Task: estimate the PBEsol on HSE06 geometries result for the V_O-In_Hf complex in monoclinic HfO₂ (charge -2, spin 1/2, on the O site with 3 Hf at a mean 2.08 Å, about C1 symmetry, nucleus: In with 3 O at 2.17 to 2.36 Å, part of the defect, 3.06 Å from the atom with the most spin).
Answer: net spin on the atom (in its Voronoi cell) 0.048 electrons